harmonic transition-state theory on r²SCAN+rVV10//rev-vdW-DF2 predicts that the reaction tmm* → CH2CCH2* + CH2* on Cu(111) (tmm: trimethylenemethane) (remark: the same calculation in rev-vdW-DF2 missed its lab check on barriers; the saddle has no imaginary mode on a rigid slab) has a log10(k_f/s⁻¹) at 200 °C of -6.7, a log10(k_f/s⁻¹) at 300 °C of -3.3, a log10(k_f/s⁻¹) at 400 °C of -0.9 and a log10 of the site-normalized backward rate constant in s⁻¹ at unit coverages, 300 °C of 10.1.
harmonic transition-state theory on rev-vdW-DF2 predicts that BH3(ads) → BH2(ads) + H(ads) on Mo(110) at a F precoverage of 10.7 nm⁻² (A = 1.12 nm²) (remark: this method missed its lab check on clean surfaces' barriers; the layer rearranges into a higher form than its reference, and a lower one may exist; the layer has a lower arrangement that the search missed) has a log10(k_f/s⁻¹) at 200 °C of 12.0, a log10(k_f/s⁻¹) at 300 °C of 12.2, a log10(k_f/s⁻¹) at 400 °C of 12.4 and a log10 of the site-normalized backward rate constant in s⁻¹ at unit coverages, 300 °C of 9.0.
harmonic transition-state theory on RPBE//rev-vdW-DF2 predicts that *Ru(CH2CHCHCH2) → *Ru(CH2CHCHCH) + *H over Ru(10-11) has a log10(k_f/s⁻¹) at 200 °C of 9.8, a log10(k_f/s⁻¹) at 300 °C of 10.3, a log10(k_f/s⁻¹) at 400 °C of 10.6 and a log10 of the site-normalized backward rate constant in s⁻¹ at unit coverages, 300 °C of 7.3.
harmonic transition-state theory on rev-vdW-DF2 predicts that CHC(ads) → C2(ads) + H(ads) on Al-terminated Al3Ta(110) (remark: this method missed its lab check on barriers) has a log10(k_f/s⁻¹) at 200 °C of 4.4, a log10(k_f/s⁻¹) at 300 °C of 6.0, a log10(k_f/s⁻¹) at 400 °C of 7.1 and a log10 of the site-normalized backward rate constant in s⁻¹ at unit coverages, 300 °C of 11.2.
harmonic transition-state theory on r²SCAN+rVV10//rev-vdW-DF2 predicts that Al(CH3CH(CH3)O)I dissociation to Al(CH3CH(CH3)O) + I on γ-TiAl(110) (Al-terminated, all species adsorbed) (remark: the same calculation in rev-vdW-DF2 missed its lab check on barriers; the slab's lower magnetic state isn't used) has a log10(k_f/s⁻¹) at 200 °C of 4.7, a log10(k_f/s⁻¹) at 300 °C of 6.1, a log10(k_f/s⁻¹) at 400 °C of 7.0 and a log10 of the site-normalized backward rate constant in s⁻¹ at unit coverages, 300 °C of 11.7.
harmonic transition-state theory on optB88-vdW//rev-vdW-DF2 gives Ir(acac)3* → Ir(acac)2* + acac* on O-precovered Ir(111) (5.0 O/nm²) (1.61 nm² cell, acac: acetylacetonate) (remark: the same calculation in rev-vdW-DF2 missed its lab check on clean surfaces' barriers; DFT didn't follow the whole path; may be too fast, as any rise to the separated fragments isn't counted) a log10(k_f/s⁻¹) at 200 °C of 2.1, a log10(k_f/s⁻¹) at 300 °C of 4.2 and a log10(k_f/s⁻¹) at 400 °C of 5.7.
harmonic transition-state theory on optB88-vdW//rev-vdW-DF2 gives the ring-opening step cyclo[CCHCHCCHCH]* -> CHCHCCHCHC* on the W(110) surface (remark: the same calculation in rev-vdW-DF2 missed its lab check on barriers) a log10(k_f/s⁻¹) at 200 °C of 5.4, a log10(k_f/s⁻¹) at 300 °C of 6.7, a log10(k_f/s⁻¹) at 400 °C of 7.7 and a log10(k_rev/s⁻¹) at 300 °C of -6.1.
harmonic transition-state theory on r²SCAN+rVV10//rev-vdW-DF2 predicts that the reaction Ti(NH2)Br3* → Ti(NH)Br3* + H* on N/Ti-terminated TiN(100) (remark: the same calculation in rev-vdW-DF2 missed its lab check on barriers) has a log10(k_f/s⁻¹) at 200 °C of -0.3, a log10(k_f/s⁻¹) at 300 °C of 2.0, a log10(k_f/s⁻¹) at 400 °C of 3.6 and a log10 of the site-normalized backward rate constant in s⁻¹ at unit coverages, 300 °C of 6.1.
harmonic transition-state theory on optB88-vdW//rev-vdW-DF2 gives the elementary step CHCHCC* → C2H2* + C2* on RhAl(110) with mixed Al/Rh termination (remark: the same calculation in rev-vdW-DF2 missed its lab check on barriers) a log10(k_f/s⁻¹) at 200 °C of -2.6, a log10(k_f/s⁻¹) at 300 °C of 0.1, a log10(k_f/s⁻¹) at 400 °C of 2.0 and a log10 of the site-normalized backward rate constant in s⁻¹ at unit coverages, 300 °C of 0.1.
harmonic transition-state theory on rev-vdW-DF2 gives the reaction AlCl3* + ScBr3* → AlBrCl3* + ScBr2* on Al/Sc-terminated Al3Sc(111) (remark: this method missed its lab check on barriers; only an estimate, as no saddle converged; further bonds break past the saddle) a log10 of the forward rate constant in s⁻¹ at 200 °C, per site at unit coverages of -1.5, a log10 of the forward rate constant in s⁻¹ at 300 °C, per site at unit coverages of 1.0 and a log10 of the forward rate constant in s⁻¹ at 400 °C, per site at unit coverages of 2.9.
harmonic transition-state theory on rev-vdW-DF2 predicts that the reaction Ni(Cp)* + H* → Ni* + CpH* on Ni(111) (remark: this method missed its lab check on barriers; a lower path, on which other bonds change too, may exist; only an estimate, as no saddle converged) has a log10 of the forward rate constant in s⁻¹ at 200 °C, per site at unit coverages of -1.3, a log10 of the forward rate constant in s⁻¹ at 300 °C, per site at unit coverages of 1.1, a log10 of the forward rate constant in s⁻¹ at 400 °C, per site at unit coverages of 2.7 and a log10 of the site-normalized backward rate constant in s⁻¹ at unit coverages, 300 °C of 9.0.
harmonic transition-state theory on optB88-vdW//rev-vdW-DF2 gives the reaction Cu(iPr-amd)* → Cu(CH3CH(CH2)NC(CH3)NCH(CH3)CH3)* + H* on Al-terminated θ-CuAl2(001) precovered with 15.9 Al per nm² (1.83 nm² cell, iPr-amd: N,N'-diisopropylacetamidinate) (remark: the same calculation in rev-vdW-DF2 missed its lab check on clean surfaces' barriers; may be too fast, as any rise to the separated fragments isn't counted) a log10(k_f/s⁻¹) at 200 °C of -7.5, a log10(k_f/s⁻¹) at 300 °C of -4.0, a log10(k_f/s⁻¹) at 400 °C of -1.5 and a log10 of the reactive sticking coefficient at 300 °C of 0.0.
harmonic transition-state theory on rev-vdW-DF2 predicts that the reaction CHCHCCHC* → CCHCCHC* + H* on Rh(111) (remark: this method missed its lab check on barriers) has a log10(k_f/s⁻¹) at 200 °C of 6.5, a log10(k_f/s⁻¹) at 300 °C of 7.7, a log10(k_f/s⁻¹) at 400 °C of 8.5 and a log10 of the site-normalized backward rate constant in s⁻¹ at unit coverages, 300 °C of 9.1.
harmonic transition-state theory on rev-vdW-DF2 predicts that the H-elimination step cyclo[CH2CH2CH2CH2CH2CH2]* → cyclo[CH2CH2CH2CH2CH2CH]* + H* on an Co(0001) slab (remark: this method missed its lab check on barriers) has a log10(k_f/s⁻¹) at 200 °C of 4.7, a log10(k_f/s⁻¹) at 300 °C of 6.1, a log10(k_f/s⁻¹) at 400 °C of 7.0, a log10 of the site-normalized backward rate constant in s⁻¹ at unit coverages, 300 °C of 8.2 and a log10 of the reactive sticking coefficient at 300 °C of -4.1.
harmonic transition-state theory on RPBE//rev-vdW-DF2 predicts that CH2CH* → CH2C* + H* on C49 TiSi2(021) (Si-terminated, a < c < b setting) has a log10(k_f/s⁻¹) at 200 °C of 5.4, a log10(k_f/s⁻¹) at 300 °C of 6.7, a log10(k_f/s⁻¹) at 400 °C of 7.6 and a log10 of the site-normalized backward rate constant in s⁻¹ at unit coverages, 300 °C of 8.0.
harmonic transition-state theory on optB88-vdW//rev-vdW-DF2 predicts that the reaction SiH3Cl* → SiH3* + Cl* on Co/Si-terminated CoSi(100) (remark: the same calculation in rev-vdW-DF2 missed its lab check on barriers; it probably has a faster way to split) has a log10(k_f/s⁻¹) at 200 °C of 8.8, a log10(k_f/s⁻¹) at 300 °C of 9.5, a log10(k_f/s⁻¹) at 400 °C of 10.0, a log10 of the site-normalized backward rate constant in s⁻¹ at unit coverages, 300 °C of 9.8 and a log10 of the reactive sticking coefficient at 300 °C of 0.0.
harmonic transition-state theory on r²SCAN+rVV10//rev-vdW-DF2 predicts that scission of chemisorbed CH3C(C)O into adsorbed CH3CC and adsorbed O on CsCl-type RuSi(110) with Ru/Si termination (remark: the same calculation in rev-vdW-DF2 missed its lab check on barriers; the barrier may be far too high, as the path may not begin at the reactant's lowest pose) has a log10(k_f/s⁻¹) at 200 °C of 6.5, a log10(k_f/s⁻¹) at 300 °C of 7.7, a log10(k_f/s⁻¹) at 400 °C of 8.6 and a log10 of the site-normalized backward rate constant in s⁻¹ at unit coverages, 300 °C of 4.7.
harmonic transition-state theory on RPBE//rev-vdW-DF2 predicts that the reaction SiH4* → SiH3* + H* on Si-terminated TaSi2(10-12) has a log10(k_f/s⁻¹) at 200 °C of 12.9, a log10(k_f/s⁻¹) at 300 °C of 12.9, a log10(k_f/s⁻¹) at 400 °C of 13.0, a log10 of the site-normalized backward rate constant in s⁻¹ at unit coverages, 300 °C of 9.2 and a log10 of the reactive sticking coefficient at 300 °C of -1.9.
harmonic transition-state theory on optB88-vdW//rev-vdW-DF2 gives the NiSi(010) surface step SiF3I(ad) → SiF3(ad) + I(ad) (Ni/Si-terminated, cell edges b < a < c) (remark: the same calculation in rev-vdW-DF2 missed its lab check on barriers) a log10(k_f/s⁻¹) at 200 °C of 9.3, a log10(k_f/s⁻¹) at 300 °C of 9.8, a log10(k_f/s⁻¹) at 400 °C of 10.2, a log10 of the site-normalized backward rate constant in s⁻¹ at unit coverages, 300 °C of -1.0 and a log10 of the reactive sticking coefficient at 300 °C of -2.5.
harmonic transition-state theory on r²SCAN+rVV10//rev-vdW-DF2 predicts that the fragmentation of surface-bound Mo(H2O)(NH) into surface-bound Mo(NH) and H2O on the (001) face of beta-Mo2N terminated by molybdenum and nitrogen (remark: the same calculation in rev-vdW-DF2 missed its lab check on barriers) has a log10(k_f/s⁻¹) at 200 °C of 6.7, a log10(k_f/s⁻¹) at 300 °C of 7.7 and a log10(k_f/s⁻¹) at 400 °C of 8.4.
harmonic transition-state theory on RPBE//rev-vdW-DF2 predicts that the reaction Pt(CH2)(CH3)2(Cp)* → Pt(CH3)2(Cp)* + CH2* on Si-terminated PtSi(011) (axes b < a < c) has a log10(k_f/s⁻¹) at 200 °C of 2.0, a log10(k_f/s⁻¹) at 300 °C of 4.0, a log10(k_f/s⁻¹) at 400 °C of 5.5 and a log10 of the site-normalized backward rate constant in s⁻¹ at unit coverages, 300 °C of 6.6.
harmonic transition-state theory on r²SCAN+rVV10//rev-vdW-DF2 gives AlI2* → AlI* + I* on Al/Ni-terminated NiAl(110) (remark: the same calculation in rev-vdW-DF2 missed its lab check on barriers) a log10(k_f/s⁻¹) at 200 °C of 11.5, a log10(k_f/s⁻¹) at 300 °C of 11.6, a log10(k_f/s⁻¹) at 400 °C of 11.7 and a log10 of the site-normalized backward rate constant in s⁻¹ at unit coverages, 300 °C of 9.6.
harmonic transition-state theory on RPBE//rev-vdW-DF2 predicts that SiClI3(ads) → SiI3(ads) + Cl(ads) on Si-terminated CoSi2(111) (remark: the reactant is unbound in this method, so this means little) has a log10(k_f/s⁻¹) at 200 °C of 2.7, a log10(k_f/s⁻¹) at 300 °C of 4.6 and a log10(k_f/s⁻¹) at 400 °C of 5.9.
harmonic transition-state theory on RPBE//rev-vdW-DF2 predicts that the fragmentation of the adsorbed aluminum amidinate Al(Me-amd)(CH3) into Al(Me-amd)* + CH3* on IrAl(110) terminated by a layer of aluminum and iridium atoms (Me-amd: N,N'-dimethylacetamidinate) has a log10(k_f/s⁻¹) at 200 °C of 11.5, a log10(k_f/s⁻¹) at 300 °C of 11.9, a log10(k_f/s⁻¹) at 400 °C of 12.1 and a log10 of the site-normalized backward rate constant in s⁻¹ at unit coverages, 300 °C of 5.7.
harmonic transition-state theory on optB88-vdW//rev-vdW-DF2 gives CH3NH(ads) → CH3N(ads) + H(ads) on Si-terminated Mo3Si(110) (remark: the same calculation in rev-vdW-DF2 missed its lab check on barriers) a log10(k_f/s⁻¹) at 200 °C of 0.1, a log10(k_f/s⁻¹) at 300 °C of 2.5, a log10(k_f/s⁻¹) at 400 °C of 4.1 and a log10 of the site-normalized backward rate constant in s⁻¹ at unit coverages, 300 °C of 4.5.